Relaxed structures from a DFT study of AsH3 adsorbed on bare AlN(10-10)

They can include metastable forms and reference structures, such as a clean host or a free molecule. Learned potentials proposed many of the starting structures, and made any amorphous part.

A slab (Al48AsH3N48), relaxed in r2SCAN+rVV10 with the first 48 atoms held:
100
Lattice="10.556 0 0 -4.6852 8.7729 0 0 0 26" pbc="T T F"
N 8.3 0.931 5.001
N 0.482 2.393 5
N 3.22 3.856 5
N 5.958 5.318 5
N -1.861 6.78 5
N 0.877 8.242 5
Al 1.306 0.851 5.201
Al 4.044 2.313 5.201
Al 6.782 3.775 5.202
Al -1.037 5.237 5.201
Al 1.701 6.699 5.201
Al 4.439 8.161 5.201
Al 6.656 0.716 5.763
N 3.024 0.928 5.84
Al -1.162 2.178 5.763
N 5.762 2.39 5.841
Al 1.576 3.64 5.763
N -2.057 3.853 5.841
Al 4.313 5.102 5.763
N 0.681 5.315 5.84
Al -3.505 6.564 5.763
N 3.419 6.777 5.84
Al -0.767 8.026 5.763
N -4.399 8.239 5.84
N 6.92 0.221 7.64
N -0.898 1.683 7.64
N 1.84 3.146 7.64
N 4.577 4.608 7.64
N -3.241 6.07 7.64
N -0.503 7.532 7.64
Al -0.009 0.019 7.68
Al 2.728 1.482 7.68
Al 5.466 2.944 7.681
Al -2.352 4.406 7.681
Al 0.386 5.868 7.68
Al 3.123 7.33 7.68
Al 5.277 0.003 8.512
N 1.644 0.218 8.535
Al 8.015 1.465 8.512
N 4.381 1.681 8.535
Al 0.197 2.927 8.512
N 7.119 3.143 8.536
Al 2.934 4.389 8.512
N -0.699 4.605 8.535
Al 5.673 5.851 8.512
N 2.038 6.067 8.535
Al -2.146 7.314 8.512
N 4.777 7.529 8.535
Al 1.369 0.732 10.347
N 8.289 0.947 10.321
Al 4.107 2.195 10.347
N 0.473 2.411 10.321
Al 6.843 3.662 10.346
N 3.212 3.874 10.321
Al -0.976 5.123 10.343
N 5.952 5.341 10.325
Al 1.76 6.585 10.346
N -1.87 6.797 10.319
Al 4.502 8.043 10.347
N 0.861 8.26 10.325
Al 6.635 0.749 11.172
N 3.011 0.955 11.217
Al -1.18 2.209 11.171
N 5.751 2.416 11.222
Al 1.559 3.672 11.171
N -2.066 3.875 11.218
Al 4.297 5.138 11.172
N 0.668 5.335 11.218
Al -3.513 6.607 11.191
N 3.403 6.8 11.221
Al -0.798 8.057 11.191
N -4.414 8.265 11.217
N 6.932 0.2 13.013
N -0.888 1.661 13.01
N 1.852 3.124 13.01
N 4.589 4.586 13.013
N -3.223 6.055 13.015
N -0.5 7.509 13.015
Al 2.74 1.437 13.094
Al 5.483 2.912 13.099
Al -2.339 4.378 13.081
Al 0.401 5.842 13.081
Al 3.14 7.298 13.099
Al -4.664 8.757 13.094
Al 5.208 0.12 13.636
Al 7.952 1.585 13.645
Al 0.138 3.038 13.644
Al 2.87 4.509 13.645
Al 5.614 5.974 13.636
Al -2.196 7.407 13.798
N 1.65 0.205 13.862
N 4.389 1.664 13.861
N 7.132 3.13 13.87
N -0.689 4.585 13.87
N 2.042 6.05 13.87
N 4.786 7.513 13.861
As -1.625 6.335 16.11
H -2.206 4.994 16.431
H -0.188 6.069 16.433
H -2.007 7.049 17.39

A slab (Al48AsH3N48), relaxed in r2SCAN+rVV10 with the first 48 atoms held:
100
Lattice="10.556 0 0 -4.6852 8.7729 0 0 0 26" pbc="T T F"
N 8.3 0.931 5.001
N 0.482 2.393 5
N 3.22 3.856 5
N 5.958 5.318 5
N -1.861 6.78 5
N 0.877 8.242 5
Al 1.306 0.851 5.201
Al 4.044 2.313 5.201
Al 6.782 3.775 5.202
Al -1.037 5.237 5.201
Al 1.701 6.699 5.201
Al 4.439 8.161 5.201
Al 6.656 0.716 5.763
N 3.024 0.928 5.84
Al -1.162 2.178 5.763
N 5.762 2.39 5.841
Al 1.576 3.64 5.763
N -2.057 3.853 5.841
Al 4.313 5.102 5.763
N 0.681 5.315 5.84
Al -3.505 6.564 5.763
N 3.419 6.777 5.84
Al -0.767 8.026 5.763
N -4.399 8.239 5.84
N 6.92 0.221 7.64
N -0.898 1.683 7.64
N 1.84 3.146 7.64
N 4.577 4.608 7.64
N -3.241 6.07 7.64
N -0.503 7.532 7.64
Al -0.009 0.019 7.68
Al 2.728 1.482 7.68
Al 5.466 2.944 7.681
Al -2.352 4.406 7.681
Al 0.386 5.868 7.68
Al 3.123 7.33 7.68
Al 5.277 0.003 8.512
N 1.644 0.218 8.535
Al 8.015 1.465 8.512
N 4.381 1.681 8.535
Al 0.197 2.927 8.512
N 7.119 3.143 8.536
Al 2.934 4.389 8.512
N -0.699 4.605 8.535
Al 5.673 5.851 8.512
N 2.038 6.067 8.535
Al -2.146 7.314 8.512
N 4.777 7.529 8.535
Al 1.369 0.732 10.347
N 8.291 0.949 10.321
Al 4.105 2.2 10.346
N 0.475 2.411 10.321
Al 6.842 3.661 10.344
N 3.214 3.879 10.325
Al -0.977 5.123 10.346
N 5.948 5.335 10.319
Al 1.764 6.581 10.347
N -1.877 6.797 10.325
Al 4.502 8.043 10.346
N 0.866 8.258 10.321
Al 6.638 0.747 11.171
N 3.014 0.954 11.221
Al -1.178 2.21 11.171
N 5.752 2.413 11.218
Al 1.559 3.676 11.172
N -2.069 3.873 11.218
Al 4.305 5.144 11.191
N 0.666 5.337 11.221
Al 7.02 6.595 11.191
N 3.404 6.802 11.216
Al -0.788 8.06 11.172
N -4.412 8.266 11.217
N 6.931 0.199 13.01
N -0.885 1.662 13.01
N 1.851 3.123 13.013
N 4.595 4.593 13.015
N 7.318 6.047 13.015
N -0.491 7.51 13.013
Al 2.746 1.45 13.099
Al 5.479 2.916 13.081
Al -2.336 4.38 13.081
Al 0.402 5.836 13.099
Al 3.154 7.295 13.094
Al 5.873 8.747 13.094
Al 5.214 0.122 13.646
Al 7.956 1.575 13.643
Al 0.133 3.046 13.646
Al 2.876 4.512 13.636
Al -2.215 7.43 13.636
Al 5.623 5.944 13.799
N 1.651 0.202 13.861
N 4.394 1.668 13.87
N 7.13 3.123 13.87
N -0.696 4.587 13.87
N 2.048 6.051 13.861
N 4.784 7.516 13.862
As 6.196 4.873 16.11
H 5.615 3.532 16.43
H 7.633 4.606 16.431
H 5.814 5.586 17.391

A slab (Al48AsH3N48), relaxed in r2SCAN+rVV10 with the first 48 atoms held:
100
Lattice="10.556 0 0 -4.6852 8.7729 0 0 0 26" pbc="T T F"
N 8.3 0.931 5.001
N 0.482 2.393 5
N 3.22 3.856 5
N 5.958 5.318 5
N -1.861 6.78 5
N 0.877 8.242 5
Al 1.306 0.851 5.201
Al 4.044 2.313 5.201
Al 6.782 3.775 5.202
Al -1.037 5.237 5.201
Al 1.701 6.699 5.201
Al 4.439 8.161 5.201
Al 6.656 0.716 5.763
N 3.024 0.928 5.84
Al -1.162 2.178 5.763
N 5.762 2.39 5.841
Al 1.576 3.64 5.763
N -2.057 3.853 5.841
Al 4.313 5.102 5.763
N 0.681 5.315 5.84
Al -3.505 6.564 5.763
N 3.419 6.777 5.84
Al -0.767 8.026 5.763
N -4.399 8.239 5.84
N 6.92 0.221 7.64
N -0.898 1.683 7.64
N 1.84 3.146 7.64
N 4.577 4.608 7.64
N -3.241 6.07 7.64
N -0.503 7.532 7.64
Al -0.009 0.019 7.68
Al 2.728 1.482 7.68
Al 5.466 2.944 7.681
Al -2.352 4.406 7.681
Al 0.386 5.868 7.68
Al 3.123 7.33 7.68
Al 5.277 0.003 8.512
N 1.644 0.218 8.535
Al 8.015 1.465 8.512
N 4.381 1.681 8.535
Al 0.197 2.927 8.512
N 7.119 3.143 8.536
Al 2.934 4.389 8.512
N -0.699 4.605 8.535
Al 5.673 5.851 8.512
N 2.038 6.067 8.535
Al -2.146 7.314 8.512
N 4.777 7.529 8.535
Al 1.369 0.733 10.346
N 8.29 0.949 10.322
Al 4.106 2.198 10.347
N 0.474 2.412 10.322
Al 6.842 3.66 10.345
N 3.213 3.877 10.325
Al -0.976 5.123 10.345
N 5.948 5.335 10.32
Al 1.763 6.582 10.347
N -1.874 6.798 10.324
Al 4.501 8.044 10.346
N 0.866 8.259 10.323
Al 6.636 0.749 11.174
N 3.012 0.953 11.22
Al -1.179 2.211 11.172
N 5.751 2.414 11.219
Al 1.559 3.676 11.175
N -2.069 3.874 11.215
Al 4.301 5.141 11.185
N 0.666 5.338 11.221
Al 7.026 6.598 11.184
N 3.405 6.801 11.216
Al -0.788 8.06 11.177
N -4.412 8.265 11.215
N 6.93 0.196 13.012
N -0.884 1.661 13.01
N 1.852 3.123 13.015
N 4.596 4.59 13.019
N 7.322 6.045 13.012
N -0.493 7.508 13.018
Al 2.746 1.448 13.097
Al 5.484 2.913 13.092
Al -2.336 4.374 13.081
Al 0.403 5.835 13.098
Al 3.146 7.294 13.092
Al 5.878 8.754 13.091
Al 7.956 1.574 13.646
Al 0.134 3.045 13.649
Al 2.877 4.508 13.649
Al 5.213 0.121 13.652
Al 5.619 5.961 13.729
Al -2.214 7.428 13.652
N 1.652 0.201 13.858
N 4.393 1.665 13.863
N 7.134 3.12 13.864
N -0.695 4.586 13.865
N 2.049 6.048 13.86
N 4.784 7.517 13.854
H 5.673 5.193 15.578
H -2.66 5.218 15.835
As 6.707 4.675 16.605
H 6.547 5.984 17.381

A slab (Al48AsH3N48), relaxed in r2SCAN+rVV10 with the first 48 atoms held:
100
Lattice="10.556 0 0 -4.6852 8.7729 0 0 0 26" pbc="T T F"
N 8.3 0.931 5.001
N 0.482 2.393 5
N 3.22 3.856 5
N 5.958 5.318 5
N -1.861 6.78 5
N 0.877 8.242 5
Al 1.306 0.851 5.201
Al 4.044 2.313 5.201
Al 6.782 3.775 5.202
Al -1.037 5.237 5.201
Al 1.701 6.699 5.201
Al 4.439 8.161 5.201
Al 6.656 0.716 5.763
N 3.024 0.928 5.84
Al -1.162 2.178 5.763
N 5.762 2.39 5.841
Al 1.576 3.64 5.763
N -2.057 3.853 5.841
Al 4.313 5.102 5.763
N 0.681 5.315 5.84
Al -3.505 6.564 5.763
N 3.419 6.777 5.84
Al -0.767 8.026 5.763
N -4.399 8.239 5.84
N 6.92 0.221 7.64
N -0.898 1.683 7.64
N 1.84 3.146 7.64
N 4.577 4.608 7.64
N -3.241 6.07 7.64
N -0.503 7.532 7.64
Al -0.009 0.019 7.68
Al 2.728 1.482 7.68
Al 5.466 2.944 7.681
Al -2.352 4.406 7.681
Al 0.386 5.868 7.68
Al 3.123 7.33 7.68
Al 5.277 0.003 8.512
N 1.644 0.218 8.535
Al 8.015 1.465 8.512
N 4.381 1.681 8.535
Al 0.197 2.927 8.512
N 7.119 3.143 8.536
Al 2.934 4.389 8.512
N -0.699 4.605 8.535
Al 5.673 5.851 8.512
N 2.038 6.067 8.535
Al -2.146 7.314 8.512
N 4.777 7.529 8.535
Al 1.362 0.737 10.347
N 8.291 0.95 10.316
Al 4.101 2.19 10.342
N 0.456 2.404 10.332
Al 6.847 3.654 10.344
N 3.199 3.869 10.319
Al -0.967 5.121 10.344
N 5.95 5.338 10.322
Al 1.763 6.59 10.345
N -1.86 6.806 10.322
Al 4.494 8.058 10.335
N 0.878 8.267 10.324
Al 6.652 0.762 11.206
N 3.003 0.948 11.22
Al 9.35 2.201 11.218
N 5.742 2.414 11.196
Al 1.545 3.667 11.18
N -2.063 3.88 11.201
Al 4.29 5.127 11.157
N 0.676 5.344 11.222
Al -3.512 6.601 11.161
N 3.424 6.804 11.227
Al -0.768 8.068 11.187
N 6.129 8.255 11.235
N 6.954 0.223 13.01
N 1.838 3.112 13.021
N 4.562 4.57 12.98
N -3.197 6.063 12.985
N -0.469 7.521 13.033
Al 0.027 0.033 13.065
Al 2.75 1.445 13.1
N 9.625 1.653 13.054
Al 5.483 2.893 13.058
Al -2.319 4.362 13.062
Al 0.406 5.837 13.104
Al 3.091 7.307 13.052
Al 2.86 4.493 13.648
Al 5.699 5.803 13.64
Al 5.256 0.129 13.701
Al 0.115 3.028 13.667
Al -2.186 7.438 13.652
N 4.392 1.662 13.845
N 7.085 3.207 13.819
N -0.686 4.587 13.85
N 1.647 0.193 13.868
N 2.063 6.05 13.864
N 4.833 7.421 13.881
Al 7.917 1.592 13.982
H 4.685 7.704 14.854
H 6.588 0.131 16.115
As 8.03 0.618 16.288
H 7.582 1.899 16.954
